Relaxed structures from a DFT study of interstitial Li at the B core of the 30° Shockley partial in BAs (F-43m)

They can include metastable forms and reference structures, such as a clean host or a free molecule. Learned potentials proposed many of the starting structures, and made any amorphous part.

The defect in the perfect supercell (As288B288Li, charge +1), relaxed in r2SCAN:
577
Lattice="17.5808 -16.5754 0 17.5808 16.5754 0 0 0 13.5337" pbc="T T T"
As 17.584 -14.502 0
B 19.537 -13.814 0
As 13.675 -11.739 0
As 19.534 -11.742 0
B 21.488 -11.054 0
B 15.629 -11.05 0
As 9.767 -8.978 0
As 15.627 -8.978 0
As 21.484 -8.982 0
B 11.721 -8.288 0
B 17.58 -8.288 0
B 23.439 -8.294 0.002
As 11.72 -6.216 0
As 17.578 -6.216 0
As 23.43 -6.221 0.002
B 7.814 -5.526 0
B 13.673 -5.526 0
B 19.532 -5.525 0
B 25.385 -5.537 0.015
As 7.814 -3.454 0
As 13.672 -3.454 0
As 19.528 -3.453 0
As 31.278 -3.453 0.012
B 3.91 -2.763 0
B 9.767 -2.764 0
B 15.625 -2.763 0
B 21.48 -2.758 0.002
B 27.356 -2.749 0.015
As 3.909 -0.692 0
As 9.767 -0.693 0
As 15.625 -0.691 0
As 21.482 -0.687 0.001
As 27.35 -0.678 0.002
As 33.215 -0.687 0.002
B 0.006 0.002 0.001
B 5.862 -0.003 0
B 11.72 -0.003 0
B 17.578 0.001 0
B 23.434 0.005 0.002
B 29.307 0.004 0.002
As 5.86 2.068 0
As 11.721 2.068 0
As 17.579 2.072 0
As 23.439 2.078 0
As 29.304 2.077 0
B 7.814 2.756 0.001
B 13.674 2.76 0
B 19.532 2.764 0
B 25.393 2.765 0
B 31.258 2.765 0
As 7.813 4.826 0.002
As 13.675 4.832 0
As 19.533 4.836 0
As 25.394 4.837 0
B 9.769 5.508 0.004
B 15.628 5.524 0
B 21.486 5.527 0
B 27.348 5.526 0
As 9.775 7.575 0.012
As 15.63 7.596 0
As 21.488 7.598 0
B 11.724 8.281 0
B 17.582 8.288 0
B 23.441 8.288 0
As 11.729 10.354 0.007
As 17.584 10.359 0
As 23.442 10.36 0
B 13.682 11.05 0
B 19.537 11.051 0
As 19.538 13.122 0
B 15.644 13.816 0.004
As 25.339 -3.414 0.092
B 16.607 -13.812 1.692
As 16.605 -11.74 1.692
As 22.464 -11.744 1.692
B 18.558 -11.051 1.692
B 12.698 -11.05 1.692
As 12.697 -8.978 1.692
As 18.556 -8.979 1.692
As 24.416 -8.984 1.694
B 8.791 -8.288 1.692
B 14.651 -8.288 1.692
B 20.509 -8.289 1.693
As 8.791 -6.216 1.692
As 14.649 -6.216 1.691
As 20.505 -6.217 1.693
As 26.374 -6.222 1.7
B 10.744 -5.526 1.692
B 16.602 -5.525 1.692
B 22.459 -5.526 1.696
B 28.326 -5.526 1.693
As 4.886 -3.454 1.692
As 10.744 -3.455 1.691
As 16.6 -3.454 1.691
As 22.44 -3.453 1.702
As 28.331 -3.454 1.7
B 6.838 -2.764 1.692
B 12.696 -2.764 1.691
B 18.553 -2.761 1.692
B 30.285 -2.758 1.694
As 0.981 -0.69 1.693
As 6.838 -0.693 1.692
As 12.697 -0.693 1.692
As 18.553 -0.689 1.692
As 24.409 -0.668 1.702
As 30.283 -0.687 1.694
B 2.933 0 1.692
B 8.791 -0.003 1.692
B 14.649 -0.001 1.691
B 20.506 0.003 1.692
B 26.37 0.005 1.696
B 32.236 0.002 1.693
As 2.932 2.071 1.692
As 8.791 2.067 1.692
As 14.65 2.071 1.692
As 20.508 2.075 1.692
As 26.371 2.078 1.693
As 32.234 2.074 1.692
B 4.885 2.76 1.692
B 10.745 2.756 1.693
B 16.602 2.763 1.691
B 22.461 2.766 1.692
B 28.325 2.765 1.693
As 10.746 4.826 1.695
As 16.604 4.834 1.692
As 22.463 4.838 1.692
As 28.325 4.837 1.692
B 6.837 5.52 1.692
B 12.698 5.521 1.692
B 18.557 5.526 1.691
B 24.417 5.527 1.692
As 12.7 7.593 1.694
As 18.558 7.597 1.692
As 24.418 7.598 1.692
B 8.789 8.28 1.694
B 14.653 8.286 1.692
B 20.511 8.289 1.691
As 14.655 10.358 1.694
As 20.513 10.36 1.692
B 22.466 11.05 1.692
B 16.608 11.051 1.692
As 16.613 13.122 1.695
B 18.564 13.814 1.693
B 24.377 -2.734 1.753
As 17.583 -14.503 3.384
B 19.536 -13.813 3.384
As 13.674 -11.74 3.383
As 19.534 -11.742 3.384
B 15.628 -11.05 3.383
B 21.488 -11.052 3.384
As 9.767 -8.978 3.383
As 15.627 -8.979 3.383
As 21.486 -8.98 3.384
B 11.721 -8.288 3.383
B 17.58 -8.288 3.384
B 23.439 -8.29 3.384
As 11.72 -6.216 3.383
As 17.577 -6.217 3.383
As 23.437 -6.218 3.385
B 7.814 -5.526 3.383
B 13.673 -5.526 3.383
B 19.53 -5.525 3.384
B 25.389 -5.526 3.386
As 7.815 -3.454 3.383
As 13.672 -3.455 3.383
As 19.523 -3.453 3.386
As 25.393 -3.452 3.401
As 31.26 -3.453 3.385
B 3.91 -2.763 3.384
B 9.768 -2.764 3.383
B 15.624 -2.763 3.383
B 21.473 -2.758 3.391
B 27.347 -2.757 3.386
As 3.909 -0.692 3.384
As 9.768 -0.693 3.384
As 15.625 -0.691 3.383
As 21.48 -0.686 3.385
As 27.349 -0.686 3.385
As 33.212 -0.689 3.384
B 0.003 0.001 3.384
B 5.862 -0.002 3.384
B 11.721 -0.003 3.384
B 17.577 0.001 3.383
B 23.431 0.012 3.391
B 29.303 0.003 3.384
As 5.861 2.07 3.384
As 11.721 2.068 3.384
As 17.579 2.073 3.383
As 23.437 2.082 3.386
As 29.303 2.075 3.384
B 7.814 2.759 3.384
B 13.674 2.76 3.383
B 19.531 2.765 3.383
B 25.393 2.766 3.384
B 31.256 2.764 3.384
As 7.814 4.83 3.384
As 13.675 4.832 3.384
As 19.533 4.836 3.383
As 25.394 4.838 3.384
B 9.767 5.52 3.384
B 15.627 5.524 3.383
B 21.486 5.528 3.383
B 27.348 5.526 3.384
As 9.769 7.592 3.385
As 15.629 7.596 3.384
As 21.488 7.599 3.383
B 11.721 8.286 3.383
B 17.582 8.288 3.383
B 23.441 8.288 3.383
As 11.724 10.358 3.385
As 17.584 10.359 3.384
As 23.442 10.36 3.383
B 13.676 11.051 3.383
B 19.537 11.051 3.384
As 19.539 13.122 3.384
B 15.632 13.814 3.384
B 16.606 -13.812 5.075
As 16.604 -11.741 5.075
As 22.464 -11.743 5.075
B 18.558 -11.051 5.075
B 12.698 -11.05 5.075
As 12.697 -8.978 5.075
As 18.556 -8.979 5.075
As 24.417 -8.982 5.075
B 8.791 -8.287 5.075
B 14.65 -8.288 5.075
B 20.509 -8.289 5.075
As 8.791 -6.216 5.075
As 14.649 -6.217 5.075
As 20.507 -6.217 5.075
As 26.372 -6.218 5.075
B 10.744 -5.526 5.075
B 16.602 -5.525 5.075
B 22.459 -5.525 5.075
B 28.324 -5.525 5.075
As 4.886 -3.454 5.075
As 10.744 -3.455 5.075
As 16.598 -3.453 5.075
As 22.456 -3.453 5.075
As 28.328 -3.453 5.075
B 6.839 -2.764 5.075
B 12.697 -2.764 5.075
B 18.548 -2.761 5.075
B 24.408 -2.756 5.075
B 30.28 -2.76 5.075
As 0.98 -0.69 5.075
As 6.838 -0.693 5.075
As 12.697 -0.693 5.075
As 18.552 -0.689 5.075
As 24.415 -0.683 5.075
As 30.281 -0.688 5.075
B 2.933 0 5.075
B 8.791 -0.003 5.075
B 14.649 -0.001 5.075
B 20.504 0.005 5.075
B 26.369 0.005 5.075
B 32.234 0.002 5.075
As 2.932 2.071 5.075
As 8.791 2.069 5.075
As 14.65 2.071 5.075
As 20.507 2.076 5.075
As 26.371 2.076 5.075
As 32.233 2.073 5.075
B 4.885 2.761 5.075
B 10.744 2.759 5.075
B 16.603 2.763 5.075
B 22.459 2.77 5.075
B 28.325 2.765 5.075
As 10.745 4.831 5.075
As 16.604 4.834 5.075
As 22.462 4.84 5.075
As 28.325 4.836 5.075
B 6.837 5.522 5.075
B 12.697 5.523 5.075
B 18.557 5.526 5.075
B 24.417 5.527 5.075
As 12.699 7.595 5.075
As 18.558 7.597 5.075
As 24.418 7.599 5.075
B 8.789 8.285 5.075
B 14.652 8.287 5.075
B 20.511 8.288 5.075
As 14.653 10.359 5.075
As 20.513 10.36 5.075
B 16.606 11.051 5.075
B 22.466 11.05 5.075
As 16.608 13.122 5.075
B 18.561 13.813 5.075
As 25.393 -3.452 6.75
As 17.583 -14.503 6.766
B 19.536 -13.813 6.767
As 13.674 -11.74 6.767
As 19.534 -11.742 6.767
B 15.628 -11.05 6.767
B 21.488 -11.052 6.766
As 9.767 -8.978 6.767
As 15.627 -8.979 6.767
As 21.486 -8.98 6.766
B 11.721 -8.288 6.767
B 17.58 -8.288 6.767
B 23.439 -8.29 6.766
As 11.72 -6.216 6.767
As 17.577 -6.217 6.767
As 23.437 -6.218 6.765
B 7.814 -5.526 6.767
B 13.673 -5.526 6.767
B 19.53 -5.525 6.766
B 25.389 -5.526 6.764
As 7.815 -3.454 6.767
As 13.672 -3.455 6.767
As 19.524 -3.453 6.764
As 31.26 -3.453 6.765
B 3.91 -2.763 6.766
B 9.768 -2.764 6.767
B 15.624 -2.763 6.767
B 21.473 -2.758 6.759
B 27.347 -2.757 6.763
As 3.909 -0.692 6.766
As 9.768 -0.693 6.767
As 15.625 -0.691 6.767
As 21.48 -0.686 6.765
As 27.349 -0.686 6.765
As 33.212 -0.689 6.766
B 0.003 0.001 6.767
B 5.862 -0.002 6.767
B 11.721 -0.003 6.766
B 17.577 0.001 6.767
B 23.432 0.012 6.759
B 29.303 0.003 6.766
As 5.861 2.07 6.766
As 11.721 2.068 6.766
As 17.579 2.073 6.767
As 23.437 2.082 6.764
As 29.303 2.075 6.766
B 7.814 2.759 6.766
B 13.674 2.76 6.767
B 19.531 2.765 6.767
B 25.393 2.766 6.766
B 31.256 2.764 6.766
As 7.814 4.83 6.766
As 13.675 4.832 6.766
As 19.533 4.836 6.767
As 25.394 4.838 6.767
B 9.767 5.52 6.766
B 15.627 5.524 6.767
B 21.486 5.528 6.767
B 27.348 5.526 6.767
As 9.769 7.592 6.765
As 15.629 7.596 6.766
As 21.488 7.599 6.767
B 11.721 8.286 6.767
B 17.582 8.288 6.767
B 23.441 8.288 6.767
As 11.724 10.358 6.765
As 17.584 10.359 6.766
As 23.442 10.36 6.767
B 13.676 11.051 6.767
B 19.537 11.051 6.767
As 19.539 13.122 6.766
B 15.632 13.814 6.766
As 22.44 -3.453 8.448
As 28.331 -3.454 8.45
B 24.377 -2.734 8.397
As 24.409 -0.668 8.448
B 16.607 -13.812 8.458
As 16.605 -11.74 8.458
As 22.464 -11.744 8.458
B 18.558 -11.051 8.458
B 12.698 -11.05 8.458
As 12.697 -8.978 8.459
As 18.556 -8.979 8.458
As 24.416 -8.984 8.456
B 8.791 -8.288 8.459
B 14.651 -8.288 8.459
B 20.509 -8.289 8.458
As 8.791 -6.216 8.459
As 14.649 -6.216 8.459
As 20.505 -6.217 8.457
As 26.374 -6.222 8.45
B 10.744 -5.526 8.459
B 16.602 -5.525 8.459
B 22.459 -5.526 8.454
B 28.326 -5.526 8.457
As 4.886 -3.454 8.458
As 10.744 -3.455 8.459
As 16.6 -3.454 8.459
B 6.838 -2.764 8.458
B 12.696 -2.764 8.459
B 18.553 -2.761 8.458
B 30.284 -2.758 8.456
As 0.981 -0.69 8.458
As 6.838 -0.693 8.458
As 12.697 -0.693 8.458
As 18.553 -0.689 8.458
As 30.282 -0.687 8.456
B 2.933 0 8.458
B 8.791 -0.003 8.458
B 14.649 -0.001 8.459
B 20.506 0.003 8.458
B 26.37 0.005 8.454
B 32.236 0.002 8.458
As 2.932 2.071 8.458
As 8.791 2.067 8.458
As 14.65 2.071 8.458
As 20.508 2.075 8.458
As 26.371 2.078 8.457
As 32.234 2.074 8.458
B 4.885 2.76 8.458
B 10.745 2.756 8.457
B 16.602 2.763 8.459
B 22.461 2.766 8.458
B 28.325 2.765 8.458
As 10.746 4.825 8.455
As 16.604 4.834 8.458
As 22.463 4.838 8.459
As 28.325 4.837 8.458
B 6.837 5.52 8.458
B 12.698 5.521 8.458
B 18.557 5.526 8.459
B 24.417 5.527 8.459
As 12.7 7.593 8.456
As 18.558 7.597 8.459
As 24.418 7.598 8.459
B 8.789 8.28 8.456
B 14.653 8.286 8.459
B 20.511 8.289 8.459
As 14.656 10.358 8.457
As 20.513 10.36 8.459
B 22.466 11.05 8.459
B 16.608 11.051 8.458
As 16.613 13.123 8.455
B 18.564 13.814 8.457
As 17.584 -14.502 10.15
B 19.537 -13.813 10.15
As 19.534 -11.742 10.15
B 21.488 -11.054 10.15
As 21.484 -8.982 10.15
B 23.439 -8.294 10.148
As 23.43 -6.221 10.148
B 19.531 -5.525 10.15
B 25.385 -5.537 10.135
As 19.528 -3.453 10.15
As 31.279 -3.453 10.138
As 25.339 -3.414 10.058
B 21.48 -2.758 10.148
B 27.356 -2.749 10.135
As 21.482 -0.687 10.149
As 27.35 -0.678 10.148
As 33.215 -0.687 10.148
B 0.006 0.002 10.15
B 23.434 0.005 10.148
B 29.307 0.004 10.148
As 5.861 2.068 10.15
As 11.721 2.068 10.15
As 23.439 2.078 10.15
As 29.304 2.077 10.15
B 7.814 2.756 10.15
B 25.393 2.765 10.15
B 31.258 2.765 10.15
As 7.813 4.826 10.148
As 13.675 4.832 10.15
B 9.769 5.508 10.147
As 9.775 7.575 10.138
As 15.63 7.596 10.15
As 11.729 10.354 10.143
As 17.584 10.359 10.15
As 19.538 13.122 10.15
B 15.644 13.816 10.147
As 13.675 -11.739 10.15
B 15.629 -11.05 10.15
As 9.767 -8.978 10.15
As 15.627 -8.978 10.15
B 11.721 -8.288 10.15
B 17.58 -8.288 10.15
As 11.72 -6.216 10.15
As 17.578 -6.216 10.15
B 7.814 -5.526 10.15
B 13.673 -5.526 10.15
As 7.814 -3.454 10.15
As 13.672 -3.454 10.15
B 3.91 -2.763 10.15
B 9.767 -2.764 10.15
B 15.625 -2.763 10.15
As 3.909 -0.692 10.15
As 9.767 -0.693 10.15
As 15.625 -0.691 10.15
B 5.862 -0.003 10.15
B 11.72 -0.003 10.15
B 17.578 0.001 10.15
As 17.579 2.073 10.15
B 13.674 2.76 10.15
B 19.532 2.764 10.15
As 19.533 4.836 10.15
As 25.394 4.837 10.15
B 15.628 5.524 10.15
B 21.486 5.527 10.15
B 27.348 5.526 10.15
As 21.488 7.598 10.15
B 11.724 8.281 10.15
B 17.582 8.288 10.15
B 23.441 8.288 10.15
As 23.442 10.36 10.15
B 13.682 11.05 10.15
B 19.537 11.051 10.15
B 16.61 -13.81 11.842
As 16.606 -11.739 11.842
As 22.46 -11.749 11.842
B 12.698 -11.05 11.842
B 18.559 -11.05 11.842
As 12.697 -8.978 11.842
As 18.556 -8.979 11.842
As 24.403 -9 11.842
B 8.79 -8.288 11.842
B 14.651 -8.288 11.842
B 20.51 -8.289 11.842
As 26.371 -6.332 11.842
As 8.791 -6.216 11.842
As 14.649 -6.216 11.842
As 20.506 -6.217 11.842
B 10.744 -5.526 11.842
B 16.603 -5.525 11.842
B 22.46 -5.526 11.842
B 28.342 -5.538 11.842
Li 26.371 -4.145 11.842
As 4.885 -3.454 11.842
As 10.743 -3.455 11.842
As 16.601 -3.454 11.842
As 22.451 -3.454 11.842
As 28.434 -3.414 11.842
B 6.838 -2.764 11.842
B 12.696 -2.764 11.842
B 18.554 -2.761 11.842
B 24.399 -2.749 11.842
B 30.355 -2.735 11.842
As 0.98 -0.691 11.842
As 6.838 -0.693 11.842
As 12.697 -0.693 11.842
As 18.554 -0.689 11.842
As 24.414 -0.678 11.842
As 30.294 -0.669 11.842
B 2.933 -0.002 11.842
B 8.791 -0.003 11.842
B 14.649 -0.001 11.842
B 20.507 0.003 11.842
B 26.37 0.004 11.842
B 32.246 0.01 11.842
As 2.93 2.069 11.842
As 8.791 2.067 11.842
As 14.65 2.07 11.842
As 20.508 2.074 11.842
As 26.371 2.077 11.842
As 32.238 2.079 11.842
B 4.883 2.757 11.842
B 10.745 2.756 11.842
B 16.603 2.762 11.842
B 22.461 2.765 11.842
B 28.326 2.764 11.842
As 10.746 4.826 11.842
As 16.604 4.834 11.842
As 22.463 4.837 11.842
As 28.325 4.837 11.842
B 6.833 5.508 11.842
B 12.698 5.52 11.842
B 18.557 5.526 11.842
B 24.417 5.526 11.842
As 12.701 7.592 11.842
As 18.558 7.597 11.842
As 24.418 7.598 11.842
B 8.79 8.206 11.842
B 14.653 8.286 11.842
B 20.511 8.288 11.842
As 14.657 10.358 11.842
As 20.513 10.36 11.842
B 22.466 11.05 11.842
B 16.609 11.05 11.842
As 16.613 13.122 11.842
B 18.564 13.813 11.842
